DFT results

When Ag$_{3}$HfNaTe$_{4}$ in P$\bar{4}$3m, no. 215 is calculated with HSE06 hybrid DFT, the calculated energy gap is 2.46 eV.

When ordered AgTlS$_{1.5}$Te$_{0.25}$Se$_{0.25}$ in P1, no. 1 is calculated with WC, the calculated energy gap is 0.00 eV.

We ran GGA-PBEsol on MgHf4InC2 in P-6m2 and found that its calculated energy gap is 0.00 eV.

When Zr2SnS2Se4 in P3m1 (on the lattice of Zr2TiS2Se4) is calculated with r2SCAN meta-GGA, the calculated energy gap is 0.30 eV.

We ran r²SCAN-L on Pb2NbTaO6 in P4/mmm (at 8 GPa) and found that its calculated energy gap is 0.00 eV.

When ordered PbCd$_{0.5}$Zn$_{0.5}$OS in P3m1, no. 156 is calculated with HSEsol, the calculated energy gap is 2.75 eV.

We ran GGA-PBEsol on CCo$_{2}$Sc in P6$_{2}$22, no. 180 (at 10 GPa) and found that its calculated energy gap is 0.00 eV.

We ran TASK on CI4 in I-42m and found that its calculated energy gap is 1.83 eV.

When Ca$_{2}$O$_{8}$SeW in P2/c, no. 13 (ε_[100] = +0.75%, uniaxial) is calculated with HSE06 hybrid DFT, the calculated energy gap is 5.85 eV.

We ran r2SCAN meta-GGA on CFeMoSi$_{2}$Y$_{2}$ in Cm, no. 8 and found that its calculated energy gap is 0.00 eV.

When Cl$_{6}$SnTl$_{2}$ in Fm$\bar{3}$m, no. 225 is calculated with r2SCAN meta-GGA, the calculated energy gap is 2.97 eV.

We ran GGA-PBEsol on Li$_{2}$N$_{2}$Th in P$\bar{3}$m1, no. 164 and found that its calculated energy gap is 2.10 eV.

We ran HSE06 hybrid DFT on CoPd$_{2}$ in Cmcm, no. 63 (90° spin-spiral state) and found that its calculated energy gap is 0.00 eV.

When I$_{2}$Zn in R$\bar{3}$m, no. 166 is calculated with HISS, the calculated energy gap is 3.04 eV. In experiments on I2Zn (I41/acd), the band gap is 4.75 eV.

We ran WC on BiCu$_{3}$In$_{2}$ in Amm2, no. 38 (at 10 GPa) and found that its calculated energy gap is 0.00 eV.

We ran MS-PBEl on FeGa$_{2}$IrLa in I$\bar{4}$m2, no. 119 (at the lattice parameters of LaFeIrSi$_{2}$) and found that its calculated energy gap is 0.00 eV.

We ran HSEsol on BIr in Cmcm, no. 63 and found that its calculated energy gap is 0.00 eV.

When Ba$_{2}$O$_{6}$SrW in C2/m, no. 12 ((010) biaxial strain, ε = +1.5%) is calculated with MGGAC, the calculated energy gap is 3.50 eV.

When C20Br14N4 in P-1 (at 3 GPa) is calculated with HSE06+D3(BJ), the calculated energy gap is 1.80 eV.

When F$_{6}$Na$_{2}$U in Immm, no. 71 is calculated with GGA-PBEsol (remark: doubtful: the gap is so narrow that the bands may be crossed or inverted), the calculated energy gap is 0.09 eV.

When PtSi$_{2}$Ti in Pmmm, no. 47 is calculated with LAK, the calculated energy gap is 0.00 eV.

When Mo$_{3}$Nb in P2$_{1}$/m, no. 11 is calculated with rSCAN, the calculated energy gap is 0.00 eV.

When Sb2AsS2 in C2/m (+2.25% biaxial strain in the (001) plane) is calculated with HSEsol, the calculated energy gap is 0.50 eV.

We ran B1WC on CoH$_{6}$Rb$_{3}$ in Fm$\bar{3}$m, no. 225 (+2.4% biaxial (111) strain at constant perpendicular cell length) and found that its calculated energy gap is 3.78 eV.

When Au$_{2}$KP in I$\bar{4}$2d, no. 122 ((001) biaxial strain, ε = -0.75%) is calculated with r2SCAN meta-GGA, the calculated energy gap is 1.05 eV.

When ordered CdSn$_{0.5}$Ge$_{0.5}$S$_{3}$ in R3, no. 146 (at the lattice parameters of Zn$_{2}$SnGeS$_{6}$) is calculated with DFT-LDA, the calculated energy gap is 0.23 eV.

When Mo$_{2}$O$_{12}$Y$_{5}$ in C2/m, no. 12 (+3% strain along the [100] axis, no transverse cell relaxation) is calculated with PBEsol+DMFT, the calculated energy gap is 0.00 eV.

When Ge$_{2}$Si$_{7}$Sn$_{3}$ in P3m1, no. 156 ((11$\bar{2}$0) biaxial strain, ε = -1%) is calculated with DFT-LDA, the calculated energy gap is 0.00 eV.

We ran revTPSS on GaNiZr in P6$_{3}$/mmc, no. 194 and found that its calculated energy gap is 0.00 eV.

When cotunnite HfO$_{2}$ (ε_[010] = -1%, uniaxial) is calculated with LDA (VWN), the calculated energy gap is 3.20 eV. Experimentally, unstrained HfO2 (amorphous) has a band gap of 5.7 eV (electron energy loss spectroscopy).

When Cs$_{2}$F$_{6}$Pt in Fm$\bar{3}$m, no. 225 is calculated with HSE06 hybrid DFT, the calculated energy gap is 4.90 eV.

We ran PBEsol0 on C$_{7}$H$_{3}$F$_{2}$N in P2$_{1}$/m, no. 11 (at 1.5 GPa) and found that its calculated energy gap is 5.06 eV.